{"compound": "VO(OH)3⁺ → OH⁺ + VO(OH)2 (gas phase)", "method": "ωB97M-V//ωB97X-D3(BJ)", "remark": "not checked against measurements; unsure, as CCSD(T) disagrees", "dissociation energy at 0 K [eV]": 5.77}
{"compound": "the gas-phase dissociation Zr(SiH3)(OMe)3⁺ → Zr(SiH3)(OMe)2⁺ + OCH3", "method": "ωB97M-V//ωB97X-D3(BJ)", "remark": "not checked against measurements", "dissociation energy at 0 K [eV]": 3.46}
{"compound": "gas-phase cleavage of the parent ion ZnHF⁺ into the fragment ion ZnH⁺ and atomic F", "method": "ωB97M-V//ωB97X-D3(BJ)", "remark": "not checked against measurements", "dissociation energy at 0 K [eV]": 1.04}
{"compound": "NbCl5(CO)⁺ → CO⁺ + NbCl5 (gas phase)", "method": "ωB97M-V//ωB97X-D3(BJ)", "remark": "not checked against measurements", "dissociation energy at 0 K [eV]": 4.52}